crystal	system	theory	remark	uncorrected reaction energy for adding oxygen to the stoichiometric interface from O<sub>2</sub> at 0 K [eV per O added]
ferroelectric Pca2_1 Hf<sub>0.5</sub>Zr<sub>0.5</sub>O<sub>2</sub>(001) film sandwiched between Mo(110) electrodes under short-circuit conditions	8 cation planes thick, ordered alloy, bcc Mo strained to fit the film, abrupt single-domain model, polarization counted from cubic fluorite, with 1 O added for each outermost cation at its top interface, polarized toward the top interface	LDA on r2SCAN+rVV10 geometries	not checked against measurements; includes any change in the interface's reconstruction	-4.52
a shorted capacitor of polar (Pca21) Hf0.5Zr0.5O2 (001) between Ti-ended TiN(111) electrodes	8 cation planes thick, ordered alloy, rock-salt TiN strained to fit the film, abrupt single-domain model, polarization counted from cubic fluorite, with 1 O added for each outermost cation at its top interface, polarized toward the top interface	PBEsol on r2SCAN+rVV10 geometries	not checked against measurements; the reference film became distorted at an interface; includes any change in the interface's reconstruction	-4.95